First-principles data

At the DFT (PBE) level, Al substituting for Si in Ge2SiC (R3m) (1 in 7) shows a N(E) within ~0.4 eV of EF of 0.167 states/eV per atom.
According to rVV10, SnGeO2 (#99) has an incompressibility of 43 GPa.